* wurtzite-derived Mg₂SbN₃: the RPA on formation and cohesion (on r2SCAN's orbitals) RPA energy of formation ΔEf -0.50 eV/atom, RPA cohesive energy 3.79 eV/atom
* Y3BiO6 (Pm): r2SCAN+rVV10 ρ_calc 6.66 g/cm³, formation energy with respect to competing phases 70 meV/atom, cohesive energy 6.48 eV/atom
* AgMg₂F₆ (C2/m, no. 12): r2SCAN maximum on-site magnetic moment 0.62 μ_B, μ_0M_s 0.00 T, energy of the lowest non-ferromagnetic order relative to the ferromagnetic state -6 meV per magnetic atom
* CaBi₂SiO₆ (P2₁, no. 4): r2SCAN magnetization M 0.00 μ_B/atom
* LiCuMnSe₂ (P3m1, no. 156): r2SCAN modulus of rigidity (G) 15 GPa, Young's modulus (Y) 40 GPa
* Sc₃O₄ (P1̄, no. 2): r2SCAN ΔHf -3.59 eV/atom
* Y₂Ni₂Te₃O₁₂ (C2/m, no. 12): r2SCAN+U ρ_calc 5.33 g/cm³, formation energy with respect to competing phases 229 meV/atom
* Cr5Ge (P4/nmm), no spin: r2SCAN mean atomic volume 11.7 Å3/atom
* PuCuHg (P4/mmm, no. 123): r2SCAN mean atomic volume 20.6 Å3/atom
* Sn5Te4 (C2): r2SCAN+rVV10 mean atomic volume 31.9 Å3/atom
* Sc₁₂Ni₅In (Immm, no. 71): the RPA on formation and cohesion (on r2SCAN's orbitals) RPA cohesive energy 4.30 eV/atom
* SrSn₂Se₅ (C2/c, no. 15), no spin: r2SCAN mean atomic volume 28.7 Å3/atom
* V3MoO6 (Ia-3): r2SCAN+U magnetization allowing for noncollinear spins 0.00 T, stabilization energy of the lowest collinear or noncollinear state relative to the ferromagnet 17 meV per magnetic atom
* LiRhSn (P6₃/mmc, no. 194), (0001) surface: r2SCAN (remark: perhaps lowered by a distortion) surface energy γ 0.74 J/m²
* In₃WN₅ (Pnma, no. 62): r2SCAN calculated Eg^dir 0.81 eV
* TaGaC (P3̄m1, no. 164): r2SCAN magnetization M 0.00 μ_B/atom